Calculated properties

r2SCAN+rVV10 predicts that the reaction O-InMe2* + MeNH2 → O-InMe(NHMe)* + CH4 (co-reactant's ligand exchange; following O-H* + InMe3 → O-InMe2* + CH4; the grafted In is bonded to one O and one OH of the surface) on α-cristobalite SiO2(101) with a single-silanol density of 4.9 nm⁻² (1.63 nm² cell) has a saddle-point distance R(In···N) of the bond formed in the reaction of 2.29 Å, a saddle-point distance R(H···O) of the bond formed in the reaction of 1.82 Å, a saddle-point distance R(H···C) of the bond formed in the reaction of 1.33 Å, a TS bond length of the scissile N-H bond of 1.03 Å, a TS bond length of the scissile O-H bond of 1.34 Å and a TS bond length of the scissile In-C bond of 2.38 Å.